Calculated properties

Task: estimate the MACE-MPA-0 (machine-learned potential) result for a neutral vacancy on the W sublattice (V(W)) (site 1 of 2) in Mo1 S2 Te2 W1 [Pm, #6] (24-atom cell, from the pure elements) (remark: doubtful: it includes the strain energy of another functional's geometry).
Answer: defect formation energy 2.18 eV

Task: estimate the r2SCAN+SOC result for a neutral vacancy on the Al sublattice (V(Al)) (site 1 of 3) in Ag1 Al4 Au3 La2 [P-4m2, #115] (30-atom cell, from the pure elements) (remark: doubtful: it includes the strain energy of another functional's geometry).
Answer: defect formation energy 2.15 eV